Computed values

| Crystal | Space group | Method | Remark | Energy of mixing from TiMo3 and TaMo3 in the Immm structure [meV/atom] |
|---|---|---|---|---|
| TaTi$_2$Mo$_9$ | Immm | DFT-LDA | doubtful: it includes the strain energy of another functional's geometry | -2.953 |